crystal, case, functional, remark, elastic stiffness coefficient c11 (Voigt notation) [GPa], elastic stiffness coefficient c12 (Voigt notation) [GPa], elastic stiffness coefficient c13 (Voigt notation) [GPa], elastic stiffness coefficient c33 (Voigt notation) [GPa], elastic stiffness coefficient c44 (Voigt notation) [GPa]
"wurtzite AlN alloyed with In and Y at 8.33% and 8.33% of the cation sites, respectively", "stress-free, one quasi-random Al40In4Y4N48 cell, single domain", HSE, not checked against measurements, 341, 138, 113, 324, 100